First-principles data

At the r2SCAN level, the Zr-Ta-Mo compound ZrTa4Mo5 (space group P4/mmm) shows a ⟨V_Bader⟩(Zr) of 14.6 Å³, a ⟨V_Bader⟩(Ta) of 15.6 Å³ and a ⟨V_Bader⟩(Mo) of 18.6 Å³. According to r2SCAN+rVV10, HgNp2I6 (mercury neptunium iodide) (space group P-31m) has a ⟨V_Bader⟩(Hg) of 42.4 Å³, a ⟨V_Bader⟩(Np) of 23.7 Å³ and a ⟨V_Bader⟩(I) of 53.5 Å³. According to r2SCAN, LaEuPd4P4 (lanthanum europium palladium phosphide) (space group P4/mmm) has a ⟨V_Bader⟩(La) of 20.0 Å³, a ⟨V_Bader⟩(Eu) of 17.7 Å³, a ⟨V_Bader⟩(Pd) of 17.0 Å³ and a ⟨V_Bader⟩(P) of 17.0 Å³. According to r2SCAN, the W-Mo-Cr compound W4Mo4Cr (space group Fmmm) has a ⟨V_Bader⟩(W) of 16.6 Å³, a ⟨V_Bader⟩(Mo) of 15.1 Å³ and a ⟨V_Bader⟩(Cr) of 11.3 Å³. At the r2SCAN level, Rb3NaSi4 (rubidium sodium silicide) (space group P2_1/c) shows a ⟨V_Bader⟩(Rb) of 31.5 Å³, a ⟨V_Bader⟩(Na) of 12.0 Å³ and a ⟨V_Bader⟩(Si) of 38.5 Å³. According to r2SCAN, Sc2Pd6B (scandium palladium boride) (space group R-3m) has a ⟨V_Bader⟩(Sc) of 10.4 Å³, a ⟨V_Bader⟩(Pd) of 18.0 Å³ and a ⟨V_Bader⟩(B) of 6.1 Å³. According to r2SCAN, the Ca-Fe-In compound CaFeIn5 (space group P4/mmm) has a ⟨V_Bader⟩(Ca) of 14.2 Å³, a ⟨V_Bader⟩(Fe) of 16.1 Å³ and a ⟨V_Bader⟩(In) of 26.9 Å³. According to r2SCAN, the Zr-Cu-Ga compound Zr6CuGa2 (space group P-62m) has a ⟨V_Bader⟩(Zr) of 18.7 Å³, a ⟨V_Bader⟩(Cu) of 21.3 Å³ and a ⟨V_Bader⟩(Ga) of 24.3 Å³. According to r2SCAN+rVV10, Cs2AuPS4 (space group Pbcm) has a ⟨V_Bader⟩(Cs) of 37.6 Å³, a ⟨V_Bader⟩(Au) of 31.4 Å³, a ⟨V_Bader⟩(P) of 10.2 Å³ and a ⟨V_Bader⟩(S) of 31.2 Å³. At the r2SCAN level, Na2CdZrS4 (sodium cadmium zirconium sulfide) (space group P2/m) shows a ⟨V_Bader⟩(Na) of 9.2 Å³, a ⟨V_Bader⟩(Cd) of 16.5 Å³, a ⟨V_Bader⟩(Zr) of 12.6 Å³ and a ⟨V_Bader⟩(S) of 30.2 Å³. According to r2SCAN, Nb4GaC2 (niobium gallium carbide) (space group R-3m) has a ⟨V_Bader⟩(Nb) of 14.6 Å³, a ⟨V_Bader⟩(Ga) of 19.8 Å³ and a ⟨V_Bader⟩(C) of 11.2 Å³. According to r2SCAN+rVV10, ZnIn2TeSe3 (space group P1) has a ⟨V_Bader⟩(Zn) of 15.4 Å³, a ⟨V_Bader⟩(In) of 21.7 Å³, a ⟨V_Bader⟩(Te) of 39.7 Å³ and a ⟨V_Bader⟩(Se) of 33.7 Å³.